Calculated properties

A neutral Sc atom on Ga's site in GaN(10-10) surface without adsorbates (1.32 nm² cell) was studied in r2SCAN+rVV10, where its mean length of the Sc atom's bonds to the host (in the top atomic layer) equals 2.02 Å, its mean length of the Sc atom's bonds to the host (in the second atomic layer) equals 2.06 Å, its mean length of the Sc atom's bonds to the host (in the third atomic layer) equals 2.08 Å, its mean length of the Sc atom's bonds to the host (in the fourth atomic layer) equals 2.06 Å and its mean length of the Sc atom's bonds to the host (in the sixth atomic layer) equals 2.05 Å.